DFT results

| Compound | Space group | Theory | Result |
|---|---|---|---|
| La6PdAu2C | P21/c | r2SCAN | field gradient Vzz (Pd) -1.32 ×10²¹ V/m²; field gradient's asymmetry (Pd) 0.85; quadrupole coupling size (Pd) 21.0 MHz; highest NQR line (Pd) 5.70 MHz; field gradient Vzz (C) 0.46 ×10²¹ V/m²; field gradient's asymmetry (C) 0.76 |
| ZnN<sub>6</sub>O<sub>14</sub> | #43 | r2SCAN+rVV10 | field gradient Vzz (Zn) -2.19 ×10²¹ V/m²; field gradient's asymmetry (Zn) 0.53; quadrupole coupling size (Zn) 6.45 MHz; highest NQR line (Zn) 1.84 MHz |
| Al<sub>4</sub>NiYGe<sub>2</sub> | #166 | r2SCAN | field gradient Vzz (Ge) -0.06 ×10²¹ V/m²; field gradient's asymmetry (Ge) 0.00; quadrupole coupling size (Ge) 0.287 MHz; highest NQR line (Ge) 0.048 MHz |
| NbTiHf<sub>2</sub>C<sub>4</sub> | #10 | r2SCAN | field gradient Vzz (Ti) -0.83 ×10²¹ V/m²; field gradient's asymmetry (Ti) 0.59; quadrupole coupling size (Ti) 4.94 MHz; highest NQR line (Ti) 1.02 MHz; field gradient Vzz (Nb) 1.53 ×10²¹ V/m²; field gradient's asymmetry (Nb) 0.95 |
| Ti6RhTe2 | P-62m | r2SCAN | field gradient Vzz (Rh) 16.0 ×10²¹ V/m²; field gradient's asymmetry (Rh) 0.00; field gradient Vzz (Te) -4.27 ×10²¹ V/m²; field gradient's asymmetry (Te) 0.00 |
| ZnInSn | P-1 | r2SCAN | field gradient Vzz (Zn) 1.66 ×10²¹ V/m²; field gradient's asymmetry (Zn) 0.76; quadrupole coupling size (Zn) 4.89 MHz; highest NQR line (Zn) 1.35 MHz; field gradient Vzz (In) -5.60 ×10²¹ V/m²; field gradient's asymmetry (In) 0.26 |
| ZnAgCu | #12 | r2SCAN | field gradient Vzz (Zn) 1.05 ×10²¹ V/m²; field gradient's asymmetry (Zn) 0.50; quadrupole coupling size (Zn) 3.09 MHz; highest NQR line (Zn) 0.887 MHz |
| CoZnO<sub>3</sub> | #15 | r2SCAN+U | field gradient Vzz (Zn) 3.13 ×10²¹ V/m²; field gradient's asymmetry (Zn) 0.31; quadrupole coupling size (Zn) 9.23 MHz; highest NQR line (Zn) 2.72 MHz |